ScNbRuRh [F-43m], (110) surface, 6.7 Å film by DFT (PBEsol) → DOS near E_F (about ±0.2 eV) 0.762 states/eV per atom
Cr8Ru5 [R-3m], (10-11) surface, 3.9 Å film by hybrid DFT (HSE06) → DOS near E_F (about ±0.2 eV) 0.453 states/eV per atom
CaY2Te3 [P-3m1], (11-20) surface plane, 10.9 Å film by hybrid DFT (HSE06) → DOS near E_F (about ±0.2 eV) 0.427 states/eV per atom
Y6Rh5Ga [Immm], (001) surface plane, 7.2 Å film by N12 → DOS near E_F (about ±0.2 eV) 0.757 states/eV per atom
PdNiIn3 [P-3m1], (10-10) surface plane, 11.5 Å film by HISS → DOS near E_F (about ±0.2 eV) 0.337 states/eV per atom
HfSbTe [Immm] by AM05 → DOS near E_F (about ±0.2 eV) 0.169 states/eV per atom
Cr2GaC [R3m], (11-20) surface plane, 8.5 Å film by DFT (PBEsol) → DOS near E_F (about ±0.2 eV) 0.703 states/eV per atom, degree of spin polarisation around E_F 23.65 %
Mg5Rh6Bi [Cmmm], (010) surface, 19.8 Å film by N12 → DOS near E_F (about ±0.2 eV) 0.426 states/eV per atom
CaRh2GeP [I4mm], (100) surface plane, 8.0 Å film by DFT (PBEsol) → DOS near E_F (about ±0.2 eV) 0.614 states/eV per atom
Zr3Zn4In2 [C2/m] by OFR2 → DOS near E_F (about ±0.2 eV) 0.440 states/eV per atom
YTiGe [I4/mmm] by r2SCAN+rVV10 → DOS near E_F (about ±0.2 eV) 0.448 states/eV per atom, degree of spin polarisation around E_F 38.03 %, max. atomic spin moment m_s 1.083 Bohr magnetons
Sr4Ag [I4/m] by PBEsol+D3 → DOS near E_F (about ±0.2 eV) 1.260 states/eV per atom
RhAuGa3 [C2/m], (110) surface plane, 4.4 Å film by hybrid DFT (HSE06) → DOS near E_F (about ±0.2 eV) 0.290 states/eV per atom
PrCo2Si2 [I4/mmm], (100) surface plane, 3.9 Å film by DFT (r2SCAN) → DOS near E_F (about ±0.2 eV) 0.453 states/eV per atom, degree of spin polarisation around E_F 35.20 %, max. atomic spin moment m_s 1.618 Bohr magnetons
Cu2NiAsS4 [I-42m], (100) surface plane, 13.0 Å film by DFT (PBEsol) → DOS near E_F (about ±0.2 eV) 0.498 states/eV per atom
Ti2Si [P-62m], (10-10) surface plane, 11.8 Å film by DFT (r2SCAN) → DOS near E_F (about ±0.2 eV) 0.846 states/eV per atom
TiNi2Al5, slab cut parallel to the (100) plane, about 8 Å thick (on the ordered crystal's own axes), with Ru for the outermost Al by DFT (PBEsol) → DOS near E_F (about ±0.2 eV) 0.989 states/eV per atom
SrCuGe [P-6m2] by DFT (PBEsol) → DOS near E_F (about ±0.2 eV) 0.608 states/eV per atom, Fermi velocity averaged over the Fermi surface 4.754 10⁵ m/s
La2O [P4/mmm], (110) surface plane, 7.7 Å film by DFT (r2SCAN) (remark: doubtful) → DOS near E_F (about ±0.2 eV) 0.832 states/eV per atom
NiCuAl [I4mm] by DFT (PBEsol) → DOS near E_F (about ±0.2 eV) 0.439 states/eV per atom, Fermi velocity averaged over the Fermi surface 6.686 10⁵ m/s, second-order elastic constant C11 170.9 GPa, second-order elastic constant C12 172.1 GPa, second-order elastic constant C13 146.7 GPa, second-order elastic constant C33 206.2 GPa
Zr2BN [Cmcm], (001) surface plane, 9.5 Å film by BEEF-vdW → DOS near E_F (about ±0.2 eV) 0.439 states/eV per atom
HfSnS2Te2 [P2/m], 2D sheet, 2 layers by rev-vdW-DF2 → DOS near E_F (about ±0.2 eV) 0.168 states/eV per atom
Heusler HfNi2Al [Fm-3m], (110) surface plane, 10.6 Å film by vdW-DF-cx → DOS near E_F (about ±0.2 eV) 0.616 states/eV per atom
GdPtP [P-6m2] by DFT (r2SCAN) → DOS near E_F (about ±0.2 eV) 0.297 states/eV per atom, Fermi velocity averaged over the Fermi surface 5.291 10⁵ m/s, degree of spin polarisation around E_F 7.64 %, max. atomic spin moment m_s 6.822 Bohr magnetons
PtTa2Se6 [C2/m], sheet, 2 layers by rVV10 → DOS near E_F (about ±0.2 eV) 0.161 states/eV per atom
Ti5Sb [Cmmm] by OFR2 → DOS near E_F (about ±0.2 eV) 1.143 states/eV per atom
Pt2AuSn4, slab cut parallel to the (0001) plane, about 9 Å thick (on the ordered crystal's own axes), with Ge for the outermost Sn by MVS (remark: doubtful) → DOS near E_F (about ±0.2 eV) 0.563 states/eV per atom
WTiSiC3 [P3m1], (11-20) surface plane, 9.5 Å film by hybrid DFT (HSE06) → DOS near E_F (about ±0.2 eV) 0.167 states/eV per atom
IrCo3Te8 [C2/m], 2D sheet, 1 layer by rVV10 → DOS near E_F (about ±0.2 eV) 0.692 states/eV per atom
Ti4Ru5Sn [P4/mmm] by HISS → DOS near E_F (about ±0.2 eV) 0.093 states/eV per atom
Sc3CAs [Cmcm] by r2SCAN+SOC → DOS near E_F (about ±0.2 eV) 0.702 states/eV per atom
Ba3Pd3Cu [C2/m], (001) surface plane, 14.9 Å film by DFT (r2SCAN) → DOS near E_F (about ±0.2 eV) 0.306 states/eV per atom